Calculated properties

DFT (PBEsol) run on Pb4ZnTe5 (C2/m, No. 12) finished: formation energy per atom = -0.30 eV/atom
r2SCAN meta-GGA run on MgGaScSe2STe (P1) finished: formation energy per atom = -1.17 eV/atom
DFT-LDA run on CrIn2Se2S2 (Imma, No. 74), spins ferromagnetic (remark: doubtful: it includes the strain energy of another functional's geometry) finished: formation energy per atom = -0.55 eV/atom
DFT-LDA run on Cs2InBr5 (P4/mmm, No. 123) finished: formation energy per atom = -1.71 eV/atom
DFT (PBEsol) run on CrV2Te4 (Cm, No. 8) finished: formation energy per atom = -0.26 eV/atom
r2SCAN meta-GGA run on Fe2Pt2PdMn2Ni (C2/m, No. 12) finished: formation energy per atom = -0.33 eV/atom
r2SCAN meta-GGA run on TaW2C (Cmmm, No. 65) finished: formation energy per atom = -0.07 eV/atom
TM run on Ag3Sn (P6_3/mmc, No. 194) (remark: doubtful: it includes the strain energy of another functional's geometry) finished: formation energy per atom = -0.08 eV/atom [experimental value: Ag3Sn (ε, Pmmn): formation enthalpy -16.7 kJ/mol (298 K, nominal composition Ag0.744Sn0.256, tin solution calorimetry)]
r2SCAN meta-GGA run on Ta3TiMn8Al4 (Pm-3m, No. 221) (remark: doubtful) finished: formation energy per atom = -0.26 eV/atom
DFT (PBEsol) run on MnRu3Ga4 (P4/mmm, No. 123) finished: formation energy per atom = -0.26 eV/atom
DFT (PBEsol) run on SbTiO3 (R3m) finished: formation energy per atom = -2.08 eV/atom
SevenNet-l3i5 (machine-learned potential) run on Ru4IrCoSi2 (P-4m2, No. 115) (remark: doubtful: it relaxed to a cell whose proportions differ from the given one's by over 8%) finished: formation energy per atom = -0.11 eV/atom